{"compound": "TaNb2N3", "space_group": "R32", "system": "(10-10) surface, 8.9 Å film", "method": "r2SCAN", "surface energy [J/m²]": 3.29}
{"compound": "ordered Ge0.5Si0.5O2 (110) surface", "space_group": "I41md, no. 109", "system": "film 4.3 angstroms in thickness", "method": "PBE", "electron affinity [eV]": 5.46}